Computed values

Task: estimate the DFT (LDA) result for the (110) surface of MgPd2Ga in Fm-3m (6.5 Å film).
Answer: near-Fermi-level density of states (DOS, window half-width ≈ 0.2 eV) 0.419 states/eV per atom